[DFT (r2SCAN)] Mo3Ag2 (space group C2/m): formation enthalpy = 0.51 eV/atom
[DFT (PBE)] Pd3Zn (space group P63/mmc): formation enthalpy = -0.31 eV/atom
[DFT (PBE)] Si2N2O (space group Cmc21): calculated energy band gap = 4.88 eV
[AM05] HfNF (110) surface (space group F-43m), film thickness 5.4 Å (remark: doubtful: it includes the strain energy of another functional's geometry): surface energy = 1.29 J m-2
[r2SCAN+D3(BJ)] Sc4O3Se2S (100) surface (space group C2), film thickness 4.4 Å: calculated energy band gap = 2.15 eV
[DFT (r2SCAN)] hexagonal ZnTiO3 (0001) surface, film thickness 4.6 Å: calculated minimum direct energy gap = 3.615 eV [experiment: bulk ZnTiO3 (R-3): band gap = 3.06 eV]
[r2SCAN+D3(BJ)] Sn2GeSSe5 (space group Cm): reciprocal of the direction-averaged inverse hole effective mass = 0.821 m_0
[vdW-DF-cx] KLaTi2O6 (100) surface (space group I-42m), film thickness 10.9 Å (remark: doubtful: it includes the strain energy of another functional's geometry): surface energy = 1.17 J m-2